formula & symmetry & case & method & remark & result \\
\hline
Al1 Se1 Sn1 & P4/nmm, tetragonal & - & MACE-MPA-0 (machine-learned potential) & - & lowest optical phonon at the zone centre (negative if imaginary) -60.15 cm⁻¹ \\
F6 Na1 Sb1 & R$\bar{3}$, rhombohedral & on the lattice of NaBiF6 & r2SCAN meta-GGA & - & electron effective mass 0.91 m_e \\
CaHfSb & P4/nmm & - & r2SCAN meta-GGA & doubtful & Drude plasma energy (along c) 0.786 eV; resistivity times mean free path, ρλ (along c) 489.7 10⁻¹⁶ Ω m² \\
Mg2Ag4Si2SeS7 & Pm & - & r2SCAN meta-GGA & - & shear modulus (Hill average) 16.93 GPa; Young's modulus (Hill average) 46.30 GPa; highest zone-centre vibration of the computed cell 522.9 cm⁻¹; energy of mixing from MgAg2SiSe4 and MgAg2SiS4 in the Pmn21 structure 5.568 meV/atom; Poisson's ratio (Hill average) 0.368; longitudinal speed of sound in a polycrystal 4.519 km/s \\
B2 Sc4 Se1 Sn1 & P$\bar{6}$m2, hexagonal & - & DFT (PBEsol) & doubtful & resistivity from phonons at 300 K (along c) 6020 μΩ cm \\
ordered Hg$_{2}$Se$_{0.5}$S$_{0.5}$Po & I$\bar{4}$, tetragonal & - & DFT (PBEsol) & - & elastic constant C44 18.11 GPa; Poisson's ratio (Hill average) 0.379; longitudinal speed of sound in a polycrystal 2.650 km/s; transverse speed of sound in a polycrystal 1.171 km/s; elastic Debye temperature 124.0 K \\
wurtzite SiGe & P63mc & +2.4% shear strain between [11-20] and [0001] & RS-DDH & - & calculated smallest direct gap 0.881 eV \\
TaS2H & R3m & - & SCAN & doubtful & electron effective mass 0.66 m_e \\